{"formula": "CaBe2P2(10-11) slab", "sg": "P-3m1", "case": "8.7 Å thin film", "xc": "mTASK", "ionization potential [eV]": 3.6}
{"formula": "Y3Pd8Cu", "sg": "Cm", "case": "neutral Pd vacancy (site 2 of 4), 36-atom cell, from the pure elements", "xc": "GGA-PBEsol", "energy of formation [eV]": 1.7}
{"formula": "Rb2ScAgF6", "sg": "Fm-3m", "case": "neutral rubidium vacancy (V_Rb), 30 atoms per supercell, pure elements as reference", "xc": "vdW-DF2", "energy of formation [eV]": 5.1}
{"formula": "SrCaPd6Ga", "sg": "Cm", "xc": "PET-OMAD-S (machine-learned potential)", "ΔH_f [eV/atom]": -0.6}
{"formula": "Ca3Mg2In3", "sg": "Immm", "case": "(010) surface, 12.3 Å film", "xc": "HSE12s", "mean density of states in a window of roughly ±0.2 eV centred on E_F [states/eV per atom]": 0.543}
{"formula": "CaMg5Sn6", "case": "(010) film, t_film ≈ 14 Å, surface ∥ parent {110}_tet", "xc": "GGA-PBEsol", "length of lattice vector a [Å]": 4.600, "lattice parameter b [Å]": 9.719, "mean distance to the closest neighbouring atom [Å]": 3.100, "vertical distance between the top and bottom atoms [Å]": 12.00}
{"formula": "Ca3Ni7B2", "sg": "C2/m", "case": "cobalt-on-nickel substitution (Co_Ni) (12-fold site), 1 out of 21", "xc": "MACE-MPA-0 (machine-learned potential)", "substitution energy E_sub [eV]": 0.4}
{"formula": "Hf4ZrRh", "sg": "P4/mmm", "case": "yttrium-on-hafnium substitution (Y_Hf) (12-fold site), x_Y = 25%", "xc": "r²SCAN", "length of lattice vector a [Å]": 3.253, "cell parameter along the c axis [Å]": 12.52, "⟨d_NN⟩ (dopant site, 12-fold coordination) [Å]": 3.375, "per-atom volume change ΔV/V_0 [%]": 7.096}
{"formula": "ordered CdSe0.125Te0.875", "sg": "P3m1", "case": "phosphorus-on-tellurium substitution (P_Te) (site 1 of 7), 1 out of 21", "xc": "PET-OMat-S+D3(BJ) (machine-learned potential)", "substitution energy E_sub [eV]": 1.1}
{"formula": "güggenite (MgCu2O3)", "case": "iridium-on-magnesium substitution (Ir_Mg), 1 out of 8", "xc": "r2SCAN+D3(BJ)-ATM", "remark": "doubtful: it includes the strain energy of another functional's geometry", "substitution energy E_sub [eV]": 4.5}
{"formula": "InAt3", "sg": "C2/m", "case": "magnesium-on-indium substitution (Mg_In), 1 out of 8", "xc": "r2SCAN+D3(BJ)", "length of lattice vector a [Å]": 7.478, "lattice parameter b [Å]": 13.01, "cell parameter along the c axis [Å]": 7.377, "⟨d_NN⟩ (dopant site, 6-fold coordination) [Å]": 3.011, "per-atom volume change ΔV/V_0 [%]": -1.943}
{"formula": "CeIr2B2C", "sg": "I4/mmm", "xc": "GGA-PBEsol", "mean density of states in a window of roughly ±0.4 eV centred on E_F [states/eV per atom]": 1.152}
{"formula": "K2AgCoH6(11-20) slab", "sg": "P-3m1", "case": "11.2 Å thin film", "xc": "HSE", "film thickness (nucleus to nucleus) [Å]": 10.41, "minimum distance between any two atoms [Å]": 1.549}
{"formula": "AuCu3In", "sg": "Imma", "xc": "r²SCAN", "mean atomic volume [Å3/atom]": 15}
{"formula": "Ba3NiO4", "sg": "R-3c", "case": "tantalum-on-nickel substitution (Ta_Ni), 1 out of 4", "xc": "r²SCAN", "cell spin magnetic moment [μ_B]": 5, "maximum local spin moment [μ_B]": 1.305}
{"formula": "NbW2Mo2S10", "sg": "Cm", "case": "sheet, 1 layer", "xc": "HSE06+D3(BJ)", "computed E_gap [eV]": 0.0}